a Si dangling bond (backed by three O) near the interface of SiO2 on Si(001) (model 4), 3.3 Å into the amorphous SiO2 from interface 1, total charge 0, reaction: Si• + HF → Si-F + H by DFT (r2SCAN) (remark: one path at one site in one model; the released atom ends up bonded, not free; the reactants have a lower arrangement; not checked against measurements) → IS energy referenced to the separated reactants, neutral dangling bond and gas-phase HF -0.08 eV
Ge_2Si≡Ge• defect near the interface of SiO2 on unstrained Si0.25Ge0.75(001), 0.5 Å into the Si0.25Ge0.75 from interface 2, total charge 0, reaction: Ge• + HF → Ge-F + H by r2SCAN+rVV10 (remark: one path at one site in one model; the released atom ends up bonded, not free; not checked against measurements) → IS energy referenced to the separated reactants, neutral dangling bond and gas-phase HF -0.30 eV, ΔETS vs. DB⁰ + HF(g) 0.89 eV, EFS relative to neutral DB + HF(g) -0.47 eV